When the MoSi2(110) surface step SiHF2(a) → SiF2(a) + H(a) (tetragonal phase, Mo/Si-terminated) is calculated with harmonic transition-state theory on RPBE//rev-vdW-DF2 (remark: the saddle has no imaginary mode on a rigid slab; the saddle is mainly another motion than the bond's breaking), the log10(k1/s⁻¹), forward step, T = 200 °C is 10.8, the log10(k1/s⁻¹), forward step, T = 300 °C is 11.2, the log10(k1/s⁻¹), forward step, T = 400 °C is 11.4 and the log10(k_rev/s⁻¹) at 300 °C, per site at unit coverages is 9.9. We ran harmonic transition-state theory on optB88-vdW//rev-vdW-DF2 on cyclo[CH2CHCHCHCHCH]* decomposition to C6H6* and adsorbed atomic hydrogen on the (100) surface of iridium (remark: the same calculation in rev-vdW-DF2 missed its lab check on barriers) and found that its log10(k1/s⁻¹), forward step, T = 200 °C is 7.1, its log10(k1/s⁻¹), forward step, T = 300 °C is 8.2, its log10(k1/s⁻¹), forward step, T = 400 °C is 9.0 and its log10(k_rev/s⁻¹) at 300 °C, per site at unit coverages is 1.4. When the decomposition of surface-bound Al(CH3CH(CH2)CH3)(C5H5) into adsorbed Al(CH3CH(CH2)CH3) and cyclopentadienyl fragments on the (110) face of RhAl terminated by aluminum and rhodium is calculated with harmonic transition-state theory on rev-vdW-DF2 (remark: this method missed its lab check on barriers; an adsorbate's ring lies on the surface, and has nearly left its metal), the log10(k1/s⁻¹), forward step, T = 200 °C is 10.7, the log10(k1/s⁻¹), forward step, T = 300 °C is 11.2 and the log10(k1/s⁻¹), forward step, T = 400 °C is 11.5. When the reaction Al(C2H5)3* → Al(C2H5)2* + C2H5* on Al/Ni-terminated NiAl(110) precovered with 2.4 dmap per nm² (1.64 nm² cell, dmap: 1-dimethylamino-2-propoxide) is calculated with harmonic transition-state theory on rev-vdW-DF2 (remark: this method missed its lab check on clean surfaces' barriers; it may split as it lands; the layer has a lower arrangement that the search missed; the saddle has no imaginary mode on a rigid slab; may be too fast, as any rise to the separated fragments isn't counted), the log10(k1/s⁻¹), forward step, T = 200 °C is 1.5, the log10(k1/s⁻¹), forward step, T = 300 °C is 2.8 and the log10(k1/s⁻¹), forward step, T = 400 °C is 3.7. When SiH2Cl2* scission to SiH2Cl* + Cl* on Si-terminated PtSi (011) (axis convention b < a < c) precovered by 5.1 F nm⁻² (1.58 nm² cell) is calculated with harmonic transition-state theory on r2SCAN+rVV10//rev-vdW-DF2 (remark: the same calculation in rev-vdW-DF2 missed its lab check on clean surfaces' barriers), the log10(k1/s⁻¹), forward step, T = 200 °C is -7.6, the log10(k1/s⁻¹), forward step, T = 300 °C is -4.3, the log10(k1/s⁻¹), forward step, T = 400 °C is -1.9 and the log10 γ (reaction probability per gas-phase collision with the surface, no blocking by the layer, 300 °C) is -16.8. When the reaction AlH3(N(CH3)3)* → AlH2(N(CH3)3)* + H* on Al-terminated γ-TiAl(110) precovered with 8.8 CH3 per nm² (1.37 nm² cell) is calculated with harmonic transition-state theory on RPBE//rev-vdW-DF2 (remark: the surface itself rearranges; the layer rearranges into a lower form than its reference; it may split as it lands; counts from the reactant's rearranged layer; the search may have missed a lower arrangement of the layer; may include a further rebuilding of the surface; the layer is metastable; may be too fast, as any rise to the separated fragments isn't counted), the log10(k1/s⁻¹), forward step, T = 200 °C is 3.7, the log10(k1/s⁻¹), forward step, T = 300 °C is 5.4 and the log10(k1/s⁻¹), forward step, T = 400 °C is 6.6. When the reaction Ru(CH2CHCHCH2)(PhEt)* → Ru(CH2CHCHCH2)* + PhEt* on Ru(0001) precovered with 1.3 PhEt per nm² (1.59 nm² cell, PhEt: ethylbenzene) is calculated with harmonic transition-state theory on r2SCAN+rVV10//rev-vdW-DF2 (remark: the same calculation in rev-vdW-DF2 missed its lab check on clean surfaces' barriers; an adsorbate's ring lies on the surface, and has nearly left its metal; an earlier saddle may be higher; may be too fast, as any rise to the separated fragments isn't counted), the log10(k1/s⁻¹), forward step, T = 200 °C is 11.1, the log10(k1/s⁻¹), forward step, T = 300 °C is 11.4 and the log10(k1/s⁻¹), forward step, T = 400 °C is 11.6. When the reaction ScCp2Cl* → Sc(cyclo[CCHCHCHCH])CpCl* + H* on Al/Sc-terminated Al3Sc(111) precovered with 5.4 C2H5 per nm² (2.03 nm² cell) is calculated with harmonic transition-state theory on optB88-vdW//rev-vdW-DF2 (remark: the same calculation in rev-vdW-DF2 missed its lab check on clean surfaces' barriers; the barrier may be too high, as the path starts above the reactants' lowest state; may be too fast, as any rise to the separated fragments isn't counted), the log10(k1/s⁻¹), forward step, T = 200 °C is -8.1, the log10(k1/s⁻¹), forward step, T = 300 °C is -4.5, the log10(k1/s⁻¹), forward step, T = 400 °C is -1.9 and the log10 γ (reaction probability per gas-phase collision with the surface, no blocking by the layer, 300 °C) is -14.7. When the splitting of adsorbed SiI3N(C(CH3)(NCH3))(CH3) into surface-bound SiI3 and N,N'-dimethylacetamidinate fragments on the CoSi2(110) face terminated by both cobalt and silicon (Me-amd: N,N'-dimethylacetamidinate) is calculated with harmonic transition-state theory on optB88-vdW//rev-vdW-DF2 (remark: the same calculation in rev-vdW-DF2 missed its lab check on barriers; a lower, chelated state may have been missed; the saddle is mainly another motion than the bond's breaking; further bonds break past the saddle), the log10(k1/s⁻¹), forward step, T = 200 °C is 9.6, the log10(k1/s⁻¹), forward step, T = 300 °C is 10.3 and the log10(k1/s⁻¹), forward step, T = 400 °C is 10.7. We ran harmonic transition-state theory on optB88-vdW//rev-vdW-DF2 on the step HCl* → Cl* + H* on the Si-terminated NiSi2(111) surface with a Si precoverage of 10.4 nm⁻² (1.15 nm² cell) (remark: the same calculation in rev-vdW-DF2 missed its lab check on clean surfaces' barriers) and found that its log10(k1/s⁻¹), forward step, T = 200 °C is 12.6, its log10(k1/s⁻¹), forward step, T = 300 °C is 12.6, its log10(k1/s⁻¹), forward step, T = 400 °C is 12.6, its log10(k_rev/s⁻¹) at 300 °C, per site at unit coverages is -1.0 and its log10 of the reactive sticking coefficient at 300 °C is 0.0. We ran harmonic transition-state theory on RPBE//rev-vdW-DF2 on the reaction Cu(CF3C(O)CC(CF3)O)(cod)* → Cu(cod)* + CF3C(O)CC(CF3)O* on Cu(111) (cod: 1,5-cyclooctadiene) (remark: no saddle, as the path falls straight to the products) and found that its log10(k1/s⁻¹), forward step, T = 200 °C is 10.5, its log10(k1/s⁻¹), forward step, T = 300 °C is 10.8 and its log10(k1/s⁻¹), forward step, T = 400 °C is 11.0. We ran harmonic transition-state theory on optB88-vdW//rev-vdW-DF2 on the elementary step Rh(CH2CHCH2)(CO)2* → Rh(CH2CHCH2)(CO)* + CO* on Rh(211) at an O precoverage of 7.5 nm⁻² (1.07 nm² cell) (remark: the same calculation in rev-vdW-DF2 missed its lab check on clean surfaces' barriers; the layer rearranges into a higher form than its reference, and a lower one may exist; may be too fast, as any rise to the separated fragments isn't counted) and found that its log10(k1/s⁻¹), forward step, T = 200 °C is 10.5, its log10(k1/s⁻¹), forward step, T = 300 °C is 11.0, its log10(k1/s⁻¹), forward step, T = 400 °C is 11.4 and its log10 γ (reaction probability per gas-phase collision with the surface, no blocking by the layer, 300 °C) is 0.0. When the reaction Si2Cl6* → 2 SiCl3* on Co/Si-terminated CoSi(100) precovered with 6.8 Cl per nm² (1.17 nm² cell) is calculated with harmonic transition-state theory on r2SCAN+rVV10//rev-vdW-DF2 (remark: the same calculation in rev-vdW-DF2 missed its lab check on clean surfaces' barriers; the energy of spin polarization is rev-vdW-DF2's; the layer rearranges into a higher form than its reference, and a lower one may exist; only an estimate, as no saddle converged; the slab's lower magnetic state isn't used; may be too fast, as any rise to the separated fragments isn't counted), the log10(k1/s⁻¹), forward step, T = 200 °C is -29.1, the log10(k1/s⁻¹), forward step, T = 300 °C is -22.0, the log10(k1/s⁻¹), forward step, T = 400 °C is -17.0 and the log10 γ (reaction probability per gas-phase collision with the surface, no blocking by the layer, 300 °C) is -34.9. We ran harmonic transition-state theory on r2SCAN+rVV10//rev-vdW-DF2 on the dissociation of adsorbed Mo(NH2)I4 into adsorbed Mo(NH)I4 and H on Mo/N-terminated β-Mo2N(001) (remark: the same calculation in rev-vdW-DF2 missed its lab check on barriers; close to its periodic image, so may depend on the cell's size) and found that its log10(k1/s⁻¹), forward step, T = 200 °C is 0.5, its log10(k1/s⁻¹), forward step, T = 300 °C is 2.8 and its log10(k1/s⁻¹), forward step, T = 400 °C is 4.4. When the reaction Ti(CH3CH(CH3)O)4* → Ti(CH3CH(CH3)O)3(CH3C(CH3)O)* + H* on Si/Ti-terminated C54-TiSi2(131) (axes a < b < c) is calculated with harmonic transition-state theory on rev-vdW-DF2 (remark: this method missed its lab check on barriers), the log10(k1/s⁻¹), forward step, T = 200 °C is 1.1, the log10(k1/s⁻¹), forward step, T = 300 °C is 3.1, the log10(k1/s⁻¹), forward step, T = 400 °C is 4.6, the log10(k_rev/s⁻¹) at 300 °C, per site at unit coverages is 5.2 and the log10 of the reactive sticking coefficient at 300 °C is 0.0. We ran harmonic transition-state theory on RPBE//rev-vdW-DF2 on the reaction Mo(acac)3* → Mo(CH3C(O)CC(CH3)O)(acac)2* + H* on Mo(110) precovered with 3.4 C2H5 per nm² (1.75 nm² cell, acac: acetylacetonate) (remark: may be too fast, as any rise to the separated fragments isn't counted; the reactant is unbound in this method, so this means little) and found that its log10(k1/s⁻¹), forward step, T = 200 °C is 12.6, its log10(k1/s⁻¹), forward step, T = 300 °C is 12.7 and its log10(k1/s⁻¹), forward step, T = 400 °C is 12.9. We ran harmonic transition-state theory on optB88-vdW//rev-vdW-DF2 on the reaction Ni(Me-amd)2* → Ni(Me-amd)* + Me-amd* on Ni/Si-terminated NiSi(111) precovered with 5.2 Cl per nm² (1.54 nm² cell, Me-amd: N,N'-dimethylacetamidinate) (remark: the same calculation in rev-vdW-DF2 missed its lab check on clean surfaces' barriers; the layer rearranges into a higher form than its reference, and a lower one may exist; the saddle has no imaginary mode on a rigid slab; the surface itself rearranges; the search may have missed a lower arrangement of the layer; may be too fast, as any rise to the separated fragments isn't counted) and found that its log10(k1/s⁻¹), forward step, T = 200 °C is 12.1, its log10(k1/s⁻¹), forward step, T = 300 °C is 12.2 and its log10(k1/s⁻¹), forward step, T = 400 °C is 12.3. We ran harmonic transition-state theory on RPBE//rev-vdW-DF2 on the reaction Cu(dmap)* → Cu(CH3N(CH3)CH2C(CH3)O)* + H* on Al/Cu-terminated θ-CuAl2(101) (dmap: 1-dimethylamino-2-propoxide) (remark: the barrier may be too low, as DFT didn't follow the whole path) and found that its log10(k1/s⁻¹), forward step, T = 200 °C is -2.9, its log10(k1/s⁻¹), forward step, T = 300 °C is 0.0, its log10(k1/s⁻¹), forward step, T = 400 °C is 2.1 and its log10(k_rev/s⁻¹) at 300 °C, per site at unit coverages is 8.0. We ran harmonic transition-state theory on RPBE//rev-vdW-DF2 on breakdown of Ti(CH3)Cl2 already adsorbed on Si/Ti-terminated Ti5Si3(0001) into TiCl2* and CH3* (remark: the program warned about an electronic state) and found that its log10(k1/s⁻¹), forward step, T = 200 °C is 4.7, its log10(k1/s⁻¹), forward step, T = 300 °C is 6.0, its log10(k1/s⁻¹), forward step, T = 400 °C is 6.9 and its log10(k_rev/s⁻¹) at 300 °C, per site at unit coverages is 2.5. When CH3F(ads) → CH3(ads) + F(ads) on HfSi(210) (Si termination, b < c < a setting) is calculated with harmonic transition-state theory on r2SCAN+rVV10//rev-vdW-DF2 (remark: the same calculation in rev-vdW-DF2 missed its lab check on barriers; a structure isn't fully relaxed), the log10(k1/s⁻¹), forward step, T = 200 °C is 8.4, the log10(k1/s⁻¹), forward step, T = 300 °C is 9.3, the log10(k1/s⁻¹), forward step, T = 400 °C is 10.0, the log10(k_rev/s⁻¹) at 300 °C, per site at unit coverages is -6.3 and the log10 of the reactive sticking coefficient at 300 °C is -0.2. When the decomposition of SiHI2* to SiI2* + H* over silicon-terminated Mo3Si(110) with preadsorbed nitrogen (14.8 atoms/nm²) (1.35 nm² cell) is calculated with harmonic transition-state theory on optB88-vdW//rev-vdW-DF2 (remark: the same calculation in rev-vdW-DF2 missed its lab check on clean surfaces' barriers; the surface itself rearranges; the layer rearranges into a lower form than its reference; the layer has a lower arrangement that the search missed; counts from the reactant's rearranged layer; the top may be too high, as its layer is in a higher form than the reactant's; may include a further rebuilding of the surface), the log10(k1/s⁻¹), forward step, T = 200 °C is 6.8, the log10(k1/s⁻¹), forward step, T = 300 °C is 7.9 and the log10(k1/s⁻¹), forward step, T = 400 °C is 8.8. When the reaction SiHCl3* → SiHCl2* + Cl* on Si-terminated MnP-type RhSi(011) (axes b < a < c) precovered with 3.8 PF3 per nm² (1.58 nm² cell) is calculated with harmonic transition-state theory on RPBE//rev-vdW-DF2 (remark: may be too fast, as any rise to the separated fragments isn't counted; the reactant is unbound in this method, so this means little), the log10(k1/s⁻¹), forward step, T = 200 °C is -11.3, the log10(k1/s⁻¹), forward step, T = 300 °C is -7.3 and the log10(k1/s⁻¹), forward step, T = 400 °C is -4.4. We ran harmonic transition-state theory on optB88-vdW//rev-vdW-DF2 on AlBrCl* → AlCl* + Br* over the clean Al-terminated D023-ZrAl3(110) surface (remark: the same calculation in rev-vdW-DF2 missed its lab check on barriers) and found that its log10(k1/s⁻¹), forward step, T = 200 °C is 10.4, its log10(k1/s⁻¹), forward step, T = 300 °C is 10.8, its log10(k1/s⁻¹), forward step, T = 400 °C is 11.1 and its log10(k_rev/s⁻¹) at 300 °C, per site at unit coverages is 11.2. When the reaction AlH3(N(CH3)3)* → AlH3* + N(CH3)3* on Al/Ir-terminated IrAl(110) precovered with 2.9 PF3 per nm² (1.02 nm² cell) is calculated with harmonic transition-state theory on rev-vdW-DF2 (remark: this method missed its lab check on clean surfaces' barriers; a bond is so stretched that an adsorbate may be little more than its pieces; it may split as it lands; only an estimate, as no saddle converged; may be too fast, as any rise to the separated fragments isn't counted), the log10(k1/s⁻¹), forward step, T = 200 °C is 3.4, the log10(k1/s⁻¹), forward step, T = 300 °C is 5.1 and the log10(k1/s⁻¹), forward step, T = 400 °C is 6.3.